Simulation summary

[DFT (r2SCAN)] Ag₃Ga₂Sn₂ [No. 2]: resistivity–mean free path product along the worst axis = 17.8 ×10⁻¹⁶ Ω m²
[DFT (r2SCAN)] Sr5AuP [P21/m]: resistivity–mean free path product along the worst axis = 274 ×10⁻¹⁶ Ω m², degree of transport spin polarisation = 13 %
[r2SCAN+U] paramontroseite VO2 [Pnma]: resistivity–mean free path product along the worst axis = 765 ×10⁻¹⁶ Ω m², degree of transport spin polarisation = 100 %
[DFT (r2SCAN)] YCo₂P₂ [No. 164]: resistivity–mean free path product along the worst axis = 13.4 ×10⁻¹⁶ Ω m²
[DFT (r2SCAN)] ZrPd₆In₅ [No. 71]: resistivity–mean free path product along the worst axis = 32.7 ×10⁻¹⁶ Ω m²
[DFT (r2SCAN)] Sr4ZnIr3O12 [P-1]: resistivity–mean free path product along the worst axis = 160 ×10⁻¹⁶ Ω m², degree of transport spin polarisation = -100 %
[DFT (r2SCAN)] RhPt₂ [No. 71]: resistivity–mean free path product along the worst axis = 6.17 ×10⁻¹⁶ Ω m², degree of transport spin polarisation = 6 %
[DFT (r2SCAN)] ordered Sr₀.₅Ca₀.₅GaSn [No. 194]: resistivity–mean free path product along the worst axis = 65.4 ×10⁻¹⁶ Ω m²
[DFT (r2SCAN)] Sc₂MgHf [No. 160]: resistivity–mean free path product along the worst axis = 64.7 ×10⁻¹⁶ Ω m²
[DFT (r2SCAN)] Nb₈Pd [No. 139]: resistivity–mean free path product along the worst axis = 11.4 ×10⁻¹⁶ Ω m²
[r2SCAN+rVV10] BaSrGa [I4mm]: resistivity–mean free path product along the worst axis = 44.2 ×10⁻¹⁶ Ω m², degree of transport spin polarisation = 3 %
[r2SCAN+rVV10] Ba₄InP₄ [No. 137]: resistivity–mean free path product along the worst axis = 38.8 ×10⁻¹⁶ Ω m²
[DFT (r2SCAN)] Mn₅PdPt₆ [No. 71]: resistivity–mean free path product along the worst axis = 31.8 ×10⁻¹⁶ Ω m²
[DFT (r2SCAN)] Ca2MgZnN [P4/mmm]: resistivity–mean free path product along the worst axis = 31.9 ×10⁻¹⁶ Ω m²
[DFT (r2SCAN)] TiV₂C₂ [No. 71]: resistivity–mean free path product along the worst axis = 34.7 ×10⁻¹⁶ Ω m²
[DFT (r2SCAN)] V₂CrGe [No. 131]: resistivity–mean free path product along the worst axis = 24.7 ×10⁻¹⁶ Ω m²
[DFT (r2SCAN)] ordered Sr₁.₅Ca₁.₅Au₂ [No. 38]: resistivity–mean free path product along the worst axis = 26.9 ×10⁻¹⁶ Ω m²
[DFT (r2SCAN)] FeCoRhPt [I-4m2]: resistivity–mean free path product along the worst axis = 10.4 ×10⁻¹⁶ Ω m², degree of transport spin polarisation = 44 %
[DFT (r2SCAN)] ZrNi₃P₂ [No. 12]: resistivity–mean free path product along the worst axis = 28.1 ×10⁻¹⁶ Ω m²
[DFT (r2SCAN)] Fe₁₂Ge₃As₂ [No. 155]: resistivity–mean free path product along the worst axis = 22.5 ×10⁻¹⁶ Ω m², degree of transport spin polarisation = 72 %
[DFT (r2SCAN)] LaY₂Zn₄Si₄ [No. 71]: resistivity–mean free path product along the worst axis = 28.1 ×10⁻¹⁶ Ω m²
[DFT (r2SCAN)] Ca2Pt12Ge7 [P-3]: resistivity–mean free path product along the worst axis = 30.5 ×10⁻¹⁶ Ω m²
[DFT (r2SCAN)] Y₃Ag₂Zn₇ [No. 166]: resistivity–mean free path product along the worst axis = 15.8 ×10⁻¹⁶ Ω m²
[DFT (r2SCAN)] RhPdGa₂ [No. 123]: resistivity–mean free path product along the worst axis = 13.0 ×10⁻¹⁶ Ω m²